Calculated properties

Crystal; Symmetry; Method; Wavelength (dip in reflectance) [nm]; Reflectance (dip in reflectance) [%]
Zr-Ni-Bi compound Zr4NiBi2; I4/mcm, no. 140; r2SCAN; 450; 42
Hf-Zr-Al compound Hf6ZrAl; Amm2, no. 38; r2SCAN; 390; 44
Ni5Zn2GaB2 (nickel zinc gallium boride); P4/mbm, no. 127; r2SCAN; 400; 33
Sr-Zn-In compound Sr2ZnIn2; Amm2, no. 38; r2SCAN; 460; 47
Y-Mg-Zn compound YMgZn; P6_3/mmc, no. 194; r2SCAN; 470; 47
TiV2; I4/mmm; r2SCAN; 430; 47
Ca8Si11; Imm2; r2SCAN; 660; 35
Fe-Ir-Pt compound FeIr2Pt; I-4m2, no. 119; r2SCAN; 700; 65
NiPdAs (nickel palladium arsenide); P4/nmm, no. 129; r2SCAN; 720; 45
TlCu4Se3 (thallium copper selenide); P4/mmm, no. 123; r2SCAN; 510; 29
La2PtCuAs2O2; P-4m2, no. 115; r2SCAN; 680; 13
Pr-Au-Sn compound PrAuSn; P6_3/mmc, no. 194; r2SCAN; 440; 37
Sr2Cu3AgGe4 (strontium copper silver germanide); P-4m2, no. 115; r2SCAN; 440; 24
Cu6GaGe (copper gallium germanide); P-6m2, no. 187; r2SCAN; 420; 47
LaBi2O4Se; P4/mmm; r2SCAN; 740; 12
CaPdAl5; P4/mmm; r2SCAN; 430; 55